Simulation summary

formula & symmetry & method & polycrystalline P-wave velocity [km/s] & polycrystalline transverse sound velocity [km/s] & θD from elastic constants [K] \\
\hline
Ba₃NF₃ & No. 221 & PET-MAD-S 1.6 (machine-learned potential) & 4.317 & 2.401 & 276.0 \\
CdAlInS₄ (cadmium aluminum indium sulfide) & No. 82 & DFT (PBEsol) & 3.292 & 1.869 & 216.0 \\
Au₆BSn₂ & No. 225 & PET-OMat-S (machine-learned potential) & 2.857 & 0.656 & 83.91 \\
W₆AlGa₂C₃ (tungsten aluminum gallium carbide) & No. 8 & DFT (PBEsol) & 4.940 & 2.620 & 370.9 \\
MgRuIrSn & F-43m & PET-OMat-S (machine-learned potential) & 5.044 & 2.796 & 368.5 \\
BaSrAuSb (barium strontium gold antimonide) & No. 216 & MACE-MPA-0 (machine-learned potential) & 2.673 & 1.509 & 154.2 \\
Hf-Sc-Zn compound HfScZn₂ & No. 225 & PET-OMAD-S (machine-learned potential) & 4.334 & 2.331 & 297.8 \\
Zn2Si & Fm-3m & PET-OMat-S (machine-learned potential) & 4.197 & 1.756 & 229.1 \\
Mg₆Te₅S & No. 6 & DFT (PBEsol) & 3.873 & 1.821 & 193.7 \\
Ti-Nb-W-Al compound TiNbWAl & No. 139 & HSE06 hybrid DFT & 5.352 & 2.582 & 340.1 \\
Ba₂CdSeO₆ & No. 225 & PET-OMAD-S (machine-learned potential) & 5.556 & 3.041 & 423.7 \\
Fr₂TlInBr₆ (francium thallium indium bromide) & No. 225 & PET-MAD-S 1.6+D3(BJ) (machine-learned potential) & 2.352 & 1.127 & 111.9 \\